First-principles data

tetragonal Na2CuAl7 in P4mm, tetragonal (face: (0 0 1)) was studied in r²SCAN+rVV10 (remark: with most of the surface rearranged), where its A({001})/A_total from the Wulff construction equals 10 %.
Within r2SCAN, chalcopyrite AgGaTe2 (face: (0 0 1)) is found to have an A({001})/A_total from the Wulff construction of 0.0 %.
tetragonal MgBeSn2As4 in I-4, tetragonal was studied in r²SCAN+rVV10, where its A({001})/A_total from the Wulff construction equals 4.3 %.
Within r²SCAN+rVV10, tetragonal BaGa3Sn in I4mm, tetragonal is found to have an A({001})/A_total from the Wulff construction of 0.8 %.
Within r²SCAN+rVV10, K4ZrSe4 in P42/nmc is found to have an A({001})/A_total from the Wulff construction of 1.5 %.
Within r2SCAN, chalcopyrite CuAlTe2 is found to have an A({001})/A_total from the Wulff construction of 0.0 %.
tetragonal Sr2CuO4 in I4/mmm, tetragonal was studied in r²SCAN+rVV10 (remark: with most of the surface rearranged), where its A({001})/A_total from the Wulff construction equals 33 %.
tetragonal Sc4Ga2O in I4/mmm, tetragonal was studied in r2SCAN, where its A({001})/A_total from the Wulff construction equals 30.2 %.